Q: What does LDA give for neutral interstitial H in fcc cobalt (27-atom cell, chemical potentials of the pure elements)?
A: The E_f is -0.2 eV.

Task: estimate the BLYP result for a neutral missing Ta atom in potassium tantalate [Pm-3m] (35-atom cell, chemical potentials of the pure elements) (remark: doubtful: it includes the strain energy of another functional's geometry).
Answer: E_f 18.7 eV

Task: estimate the r²SCAN result for neutral interstitial N in AlB6Mg2 [P6/mmm] (36-atom cell, chemical potentials of the pure elements) (remark: doubtful: it includes the strain energy of another functional's geometry).
Answer: E_f 1.4 eV

Task: estimate the SevenNet-0 (machine-learned potential) result for a neutral missing In atom (4-fold site) in GaInO3 [Cm] (30-atom cell, chemical potentials of the pure elements).
Answer: E_f 7.5 eV

Task: estimate the PET-OMat-S (machine-learned potential) result for a neutral missing Si atom (next to 1 Ge and 3 Sn) in ordered Si0.5Ge0.25Sn0.25 [P3m1] (36-atom cell, chemical potentials of the pure elements).
Answer: E_f 1.4 eV

Task: estimate the vdW-DF-cx result for neutral interstitial Li in gallium antimonide (supercell of 32 atoms, under antimony-rich conditions) (remark: doubtful: it includes the strain energy of another functional's geometry).
Answer: E_f 0.1 eV

Task: estimate the PBE result for a neutral In vacancy in ScInAlN3 [P3m1] (24-atom cell, from the pure elements) (remark: doubtful: it includes the strain energy of another functional's geometry).
Answer: E_f 3.5 eV

Q: What does PET-OMat-S+D3(BJ) (machine-learned potential) give for a neutral missing W atom (next to 3 S and 3 Se) in Mo2S7SeW2 [P3m1] (36-atom cell, chemical potentials of the pure elements)?
A: The E_f is 5.0 eV.

Task: estimate the r²SCAN result for a neutral missing Zr atom in NTiZr [Cmmm] (24-atom cell, chemical potentials of the pure elements) (remark: doubtful: it includes the strain energy of another functional's geometry).
Answer: E_f 3.9 eV

Q: What does r2SCAN+rVV10 give for neutral antisite S on the Te sublattice in MoS3TeW [P3m1] (24-atom cell, chemical potentials of the pure elements) (remark: doubtful: it includes the strain energy of another functional's geometry)?
A: The E_f is -1.7 eV.

Task: estimate the MACE-MPA-0 (machine-learned potential) result for a neutral missing Al atom (site 2 of 3) in ordered In0.5Al0.5N [Cm] (36-atom cell, chemical potentials of the pure elements).
Answer: E_f 8.3 eV

Task: estimate the PW91 result for a neutral Si vacancy (site 4 of 4) in SnGeSi4N8 [Pm] (28-atom cell, from the pure elements) (remark: doubtful: it includes the strain energy of another functional's geometry).
Answer: E_f 10.8 eV

Task: estimate the WC result for neutral antisite Sn on the Au sublattice in half-Heusler AuSnY [F-43m] (24-atom cell, chemical potentials of the pure elements) (remark: doubtful: it includes the strain energy of another functional's geometry).
Answer: E_f 2.7 eV

Task: estimate the MACE-MPA-0 (machine-learned potential) result for a neutral H interstitial in Ba2TiTaO6 [P4/mmm] (30-atom cell, from the pure elements).
Answer: E_f 1.8 eV

Task: estimate the PBEsol result for a neutral missing Ti atom (site 2 of 2) in HfNbO8Ti2 [P1] (36-atom cell, chemical potentials of the pure elements).
Answer: E_f 7.2 eV

Q: What does r²SCAN give for a neutral missing Ga atom (site 2 of 4) in AlGa4InP6 [P3m1] (36-atom cell, chemical potentials of the pure elements)?
A: The E_f is 4.8 eV.